First-principles data

Cu$_{2}$ScGaO$_{4}$ (P$\bar{3}$m1) / PBE (remark: without LO-TO splitting) / highest phonon wavenumber at q = 0 (without LO–TO splitting) 713 cm-1
GeSiO4 (Cmmm), +2% uniaxial strain along [010] / PBEsol (remark: without LO-TO splitting) / highest phonon wavenumber at q = 0 (without LO–TO splitting) 851 cm-1
TlBiS$_{2}$ (R$\bar{3}$m), +0.75% (0001) biaxial strain / PBE (remark: without LO-TO splitting) / highest phonon wavenumber at q = 0 (without LO–TO splitting) 229 cm-1
TiAl (P$\bar{6}$m2), pressure: 12 GPa / PBEsol (remark: without LO-TO splitting) / highest phonon wavenumber at q = 0 (without LO–TO splitting) 392 cm-1
TaNb3Se8 (P2/m) / SevenNet-0 (machine-learned potential) (remark: without LO-TO splitting) / highest phonon wavenumber at q = 0 (without LO–TO splitting) 253 cm-1
AuI (P4$_{2}$/ncm), +4.5% biaxial strain parallel to (001), zero out-of-plane strain / PBE+D3(BJ) (remark: without LO-TO splitting) / highest phonon wavenumber at q = 0 (without LO–TO splitting) 196 cm-1
HgZnSeTe (P3m1), on the lattice of CdZnSeTe / PET-MAD-S 1.6 (machine-learned potential) (remark: without LO-TO splitting) / highest phonon wavenumber at q = 0 (without LO–TO splitting) 207 cm-1
ThNi$_{4}$Al$_{8}$ (I4/mmm) / PET-OMat-S (machine-learned potential) (remark: without LO-TO splitting) / highest phonon wavenumber at q = 0 (without LO–TO splitting) 368 cm-1
rock-salt HfC (Fm-3m) / LDA (remark: without LO-TO splitting) / highest phonon wavenumber at q = 0 (without LO–TO splitting) 461 cm-1
ZnIn$_{2}$S$_{2}$Se$_{2}$ (Cmm2) / PBE (remark: without LO-TO splitting) / highest phonon wavenumber at q = 0 (without LO–TO splitting) 296 cm-1
2H-AlP, -3.6% biaxial strain parallel to (11$\bar{2}$0), zero out-of-plane strain / WC (remark: without LO-TO splitting) / highest phonon wavenumber at q = 0 (without LO–TO splitting) 480 cm-1
B2 RuTi (Pm-3m) / PBE (remark: without LO-TO splitting) / highest phonon wavenumber at q = 0 (without LO–TO splitting) 222 cm-1
Ag$_{2}$PdO$_{2}$ (Immm) / PBE (remark: without LO-TO splitting) / highest phonon wavenumber at q = 0 (without LO–TO splitting) 450 cm-1
Hf3Ti5N8 (P4/mmm) / SevenNet-l3i5 (machine-learned potential) (remark: without LO-TO splitting) / highest phonon wavenumber at q = 0 (without LO–TO splitting) 583 cm-1
Ag$_{2}$CuBi (P3m1) / MACE-MPA-0 (machine-learned potential) (remark: without LO-TO splitting) / highest phonon wavenumber at q = 0 (without LO–TO splitting) 160 cm-1
Sr2ScNbO6 (Pmm2) / PBEsol (remark: without LO-TO splitting) / highest phonon wavenumber at q = 0 (without LO–TO splitting) 783 cm-1